{"compound": "SrMgBr2", "space_group": "R-3m", "method": "DFT (PBEsol)", "c44 [GPa]": -0.37}
{"compound": "HfTaNbCu", "space_group": "F-43m, cubic", "method": "HSE06 hybrid DFT", "c44 [GPa]": 73.89, "ν_VRH": 0.336, "v_L (polycrystal) [km/s]": 4.355, "transverse wave speed c_T in a polycrystalline solid [km/s]": 2.163, "Debye temperature Θ_D from the average sound velocity [K]": 279.1}
{"compound": "Hg3Se2Te", "space_group": "P3m1", "method": "DFT (PBEsol)", "c44 [GPa]": 12.13, "ν_VRH": 0.367, "v_L (polycrystal) [km/s]": 2.878, "transverse wave speed c_T in a polycrystalline solid [km/s]": 1.320, "Debye temperature Θ_D from the average sound velocity [K]": 141.2}
{"compound": "MgHfNi2", "space_group": "Fm-3m, cubic", "method": "SOGGA", "c44 [GPa]": 75.39, "ν_VRH": 0.314, "v_L (polycrystal) [km/s]": 4.883, "transverse wave speed c_T in a polycrystalline solid [km/s]": 2.545, "Debye temperature Θ_D from the average sound velocity [K]": 348.9}